{"compound": "rhombohedral AuBiS2", "space_group": "R-3m", "system": "+1.5% biaxial strain in the (0001) plane", "method": "DFT (LDA)", "elastic strain energy [meV per atom]": 1.539, "avg. in-plane stress (+ = tension) [GPa]": 0.648}
{"compound": "layered lithium niobite", "system": "-1% biaxial strain in the (10-10) plane", "method": "DFT-PBEsol", "elastic strain energy [meV per atom]": 2.188, "avg. in-plane stress (+ = tension) [GPa]": -3.801}
{"compound": "rhombohedral In2Al5P3As4", "space_group": "R3m", "system": "-4.5% uniaxial strain along [0001]", "method": "MACE-MPA-0+D3(BJ) (machine-learned potential)", "elastic strain energy [meV per atom]": 18.13, "axial stress under uniaxial loading (tensile positive) [GPa]": -5.439}
{"compound": "hexagonal RbLa2TlSe4", "space_group": "P-6m2", "method": "DFT-r2SCAN", "lowest zone-center optical phonon frequency (negative if imaginary) [cm^-1]": 31.14, "average ε_∞": 5.622, "orientationally averaged refractive index in the long-wavelength limit": 2.371, "refractive index difference n_e − n_o": -0.176}
{"compound": "Zn2SnSiAs4", "space_group": "I-42m", "system": "+0.8% biaxial strain in the (001) plane", "method": "PET-OMAD-S (machine-learned potential)", "remark": "without LO-TO splitting", "highest optical phonon frequency at Γ [cm^-1]": 391}
{"compound": "tetragonal MgAg2SnS4", "space_group": "I-42m", "method": "DFT-r2SCAN", "remark": "without LO-TO splitting", "highest optical phonon frequency at Γ [cm^-1]": 341}
{"compound": "cubic MoSnO4", "space_group": "P213", "method": "DFT-HSE06", "formation enthalpy [eV atom⁻¹]": -1.74}
{"compound": "Ti2Pt2GeSi", "space_group": "P-4m2", "method": "SevenNet-l3i5 (machine-learned potential)", "compression modulus [GPa]": 150}